r2SCAN+rVV10 predicts that SiCl4 adsorbed on amorphous SiO2 with 2.1 OSiMe3 and 2.1 OH per nm² (coverage 0.69 per nm², intact) (remark: one small patch, and a learned potential made the glass) has a surface distortion energy of 0.07 eV, an adsorbate distortion energy of 0.00 eV, an interaction energy of adsorbate and substrate frozen in their adsorbed geometries of -0.52 eV, a non-local van der Waals contribution to the adsorption energy of -0.38 eV, a zero-point vibrational energy difference upon adsorption of 0.01 eV and a maximum harmonic frequency of the adsorbate of 619 cm⁻¹.
r2SCAN+rVV10 predicts that NH on p(2×2)-O/Ru(0001), 0.25 ML O in hcp hollows (coverage 0.99 per nm², intact) has a surface distortion energy of 0.25 eV, an adsorbate distortion energy of 0.01 eV, an interaction energy of adsorbate and substrate frozen in their adsorbed geometries of -4.98 eV, a non-local van der Waals contribution to the adsorption energy of -0.17 eV, a zero-point vibrational energy difference upon adsorption of 0.19 eV and a maximum harmonic frequency of the adsorbate of 3463 cm⁻¹.
r2SCAN+rVV10 gives CF2 on the 2×1 reconstructed Si(100) surface terminated by one Cl per dimer atom (coverage 0.85 per nm², intact) (remark: at best metastable, as a reacted form is lower in r2SCAN+rVV10) a surface distortion energy of 0.00 eV, an adsorbate distortion energy of 0.00 eV, an interaction energy of adsorbate and substrate frozen in their adsorbed geometries of -0.14 eV, a non-local van der Waals contribution to the adsorption energy of -0.09 eV, a zero-point vibrational energy difference upon adsorption of 0.02 eV and a maximum harmonic frequency of the adsorbate of 1209 cm⁻¹.
r2SCAN+rVV10 gives Cl2 adsorbed on hydroxylated α-Al2O3(0001), with 15.3 bridging OH per nm² (coverage 0.73 per nm², intact) a surface distortion energy of 0.08 eV, an adsorbate distortion energy of 0.08 eV, an interaction energy of adsorbate and substrate frozen in their adsorbed geometries of -0.79 eV, a non-local van der Waals contribution to the adsorption energy of -0.15 eV, a zero-point vibrational energy difference upon adsorption of 0.02 eV and a maximum harmonic frequency of the adsorbate of 416 cm⁻¹.
r2SCAN+rVV10 predicts that GaMe3 adsorbed on β-Si3N4(0001) with 6.0 F and 6.0 NH per nm² (coverage 0.67 per nm², intact) has a surface distortion energy of 0.02 eV, an adsorbate distortion energy of 0.02 eV, an interaction energy of adsorbate and substrate frozen in their adsorbed geometries of -0.60 eV and a non-local van der Waals contribution to the adsorption energy of -0.29 eV.
r2SCAN+rVV10 gives pyridine adsorbed on hydroxylated monoclinic HfO2(-111), with 2.3 terminal OH, 2.3 bridging OH and 2.3 H2O per nm² (coverage 0.76 per nm², intact) a surface distortion energy of 0.25 eV, an adsorbate distortion energy of 0.02 eV, an interaction energy of adsorbate and substrate frozen in their adsorbed geometries of -1.52 eV and a non-local van der Waals contribution to the adsorption energy of -0.37 eV.